- ZrPt<sub>4</sub>Sn [F-43m]: DFT-PBEsol Poisson's ratio (Hill average) 0.351, longitudinal speed of sound in a polycrystal 4.380 km/s, transverse speed of sound in a polycrystal 2.098 km/s, elastic Debye temperature 271.4 K
- TaP [I41md], +1.6% biaxial strain in the (001) plane: r²SCAN+SOC energy relative to the unstrained cell 10.10 meV/atom, mean in-plane stress, positive in tension 6.375 GPa
- YHfAu<sub>2</sub>Ge<sub>2</sub> [P-3m1]: hybrid DFT (HSE06) density of states within about 0.2 eV of the Fermi level 0.459 states/eV per atom
- TaSnSSe<sub>3</sub> [P3m1], [11-20], [1-100] shear strain component = +4.5%: rVV10 density of states within about 0.2 eV of the Fermi level 0.419 states/eV per atom, energy relative to the unstrained cell 6.390 meV/atom, shear stress 1.852 GPa
- LiZnSO<sub>4</sub>F [C2/c]: PBEsol+D3 (remark: doubtful: it relaxed to a cell whose proportions differ from the given one's by over 8%) formation energy -1.91 eV/atom
- PdCuP<sub>2</sub> [P-3m1]: hybrid DFT (HSE06) calculated band gap 0.00 eV
- Pd<sub>2</sub>AgSn [P4/mmm]: hybrid DFT (HSE06) density of states within about 0.2 eV of the Fermi level 0.336 states/eV per atom
- TiPt<sub>6</sub>Pd [P4/mmm], under biaxial strain of +2% in the (001) plane, other dimensions fixed: DFT-PBEsol lowest optical phonon at the zone centre (negative if imaginary) 83.80 cm⁻¹